r²SCAN gives Fe substituting for Cu in Mg3Y2Cu in R-3m (1 in 4) a substitution energy of 0.84 eV.

r²SCAN predicts that a neutral Ca vacancy (site 1 of 2) in CaZnGe in P-6m2 (36-atom cell, from the pure elements) has an energy of formation of 3.12 eV.

r²SCAN predicts that a neutral Se antisite on the Mo site (Se_Mo) (site 1 of 3) in Mo₃SnS₆Se₂ in P3m1 (relative to the pure elements, supercell of 36 atoms) (remark: doubtful: it includes the strain energy of another functional's geometry) has an energy of formation of 5.44 eV.

HSE predicts that intermetallic LaY₂In₆ (101̄0) in P6/mmm (14.7 Å thick film) has a computed energy gap of 0.00 eV.